DFT-HSE06 gives defect complex of an oxygen vacancy and an added hydrogen atom near the a-SiO2/a-InGaZnO4 heterointerface (2.2 Å into the a-InGaZnO4 from interface 2) (remark: one site in one model; includes a wider rearrangement of the stack; an unsure charge correction; a lower structure may be missing; the passivant doesn't stay bonded at the defect; binding against interstitial H probably comes from the glass's unlike sites, not an attraction; not checked against measurements) an energy to release H to an interstitial site 6.0 Å into amorphous InGaZnO4, Fermi level at mid-gap of amorphous InGaZnO4 of 0.51 eV.